| Crystal | Space group | Theory | Remark | Orientationally averaged effective hole mass (harmonic average) [m₀] |
|---|---|---|---|---|
| Ca2SrAs2 | No. 164 | rMGGAC | doubtful: the run may have ended in a false, metastable or unconverged electronic or spin state | 0.673 |
| Ca2SrF6 | No. 162 | vdW-DF3-opt2 | doubtful | 3.572 |
| AlSc2Rb3Sb3H3 | No. 146 | r2SCAN | doubtful | 3.381 |
| BiAl2SbO8 | No. 65 | r2SCAN | - | 1.350 |